Simulation summary

compound, functional, result
P63/mmc Ti2AlC(0001) on I41/amd YVO4(110), r²SCAN+rVV10, shortest distance across 2.04 Å; interface dipole -0.05 eV
KAs(010) [P212121] on an indium phosphide (110) [F-43m] substrate, r²SCAN+rVV10 with HSE06 band edges, valence offset (film less substrate) 0.97 eV; conduction offset (film less substrate) 0.93 eV